1. dissociation of adsorbed HI into adsorbed H and I on Rh(111) with 3.0 preadsorbed CH$_{2}$CHCH$_{2}$ per nm², lateral cell area: 1.01 nm²: r²SCAN+rVV10//rev-vdW-DF2 (remark: the same calculation in rev-vdW-DF2 missed its lab check on clean surfaces' barriers; any barrier to entering the layer is left out; the saddle is mainly another motion than the bond's breaking; the slab's lower magnetic state isn't used) energy of the transition state relative to the gas-phase reactant -0.64 eV
2. the reaction SiH4* → SiH3* + H* on Mo(110) precovered with 6.2 I per nm², 1.12 nm² cell: optB88-vdW//rev-vdW-DF2 (remark: the same calculation in rev-vdW-DF2 missed its lab check on clean surfaces' barriers; any barrier to entering the layer is left out; the saddle is mainly another motion than the bond's breaking) energy of the transition state relative to the gas-phase reactant -0.13 eV
3. the reaction CH3CH2I* → C2H5* + I* on Ru(0001) precovered with 1.3 PhEt per nm², 1.59 nm² cell, PhEt: ethylbenzene: optB88-vdW//rev-vdW-DF2 (remark: the same calculation in rev-vdW-DF2 missed its lab check on clean surfaces' barriers; any barrier to entering the layer is left out) energy of the transition state relative to the gas-phase reactant -0.85 eV